Calculated properties

At the r2SCAN level, cubic LiNaO [F-43m] (remark: doubtful: it includes the strain energy of another functional's geometry) shows a formation energy referenced to the Fm-3m phases of Li2O and Na2O of 142.4 meV per atom.